Task: estimate the r²SCAN result for the (100) surface plane of LiBaBi [P4/nmm] (slab thickness = 14.9 Å).
Answer: ionization potential 2.87 eV

Q: What does LDA give for Zn2HfGeO6 [R3] (remark: doubtful: it includes the strain energy of another functional's geometry)?
A: The energy of mixing from ZnGeO3 and ZnHfO3 in the R-3 structure is 33.86 meV/atom.

Q: What does LDA give for CsHgBiF6 [P312] (remark: doubtful)?
A: The hole mass (harmonic mean over directions) is 5.174 m_e.

Task: estimate the LDA result for the Sb_Ni defect in dinickel boride (Ni2B) [I4/mcm] (substitution level 1/16).
Answer: density of states within about 0.4 eV of the Fermi level 0.517 states/eV per atom

Task: estimate the rMS-RPBEl result for the (110) surface plane of Ag4TeSe5 [I4/m] (slab thickness = 6.2 Å) (remark: doubtful: it includes the strain energy of another functional's geometry).
Answer: surface energy 0.26 J/m²

Q: What does GGA-PBEsol give for the (11-20) surface plane of Hg2Zn3Se3Te2 [R3m] (slab thickness = 4.2 Å)?
A: The surface energy is 0.19 J/m².

Task: estimate the HSEsol result for TiMoB4 [P6/mmm].
Answer: density of states within about 0.4 eV of the Fermi level 0.275 states/eV per atom

Q: What does r²SCAN give for Cd4AlZn7S12 [Cm] (close pair)?
A: The shortest distance between the two Al atoms is 3.889 Å.

Task: estimate the HSE result for LaSeO3F [P21/m].
Answer: volume 19.6 Å³ per atom

Q: What does HISS give for the (100) surface plane of Hf4ZrC5 [I4/m] (slab thickness = 14.6 Å)?
A: The theoretical band gap is 0.00 eV.

Task: estimate the GGA-PBEsol result for the (110) surface plane of Sc3Ru2Ni [P4/mmm] (slab thickness = 4.5 Å).
Answer: work function 3.98 eV

Task: estimate the r²SCAN result for the P_Se defect (site 2 of 3) in Ba2Se3S [P1] (substitution level 1/18).
Answer: lattice constant a 4.911 Å, lattice constant b 5.424 Å, lattice constant c 8.597 Å, mean distance from the doped site to its 2 nearest neighbours 2.231 Å and change in volume per atom 0.223 %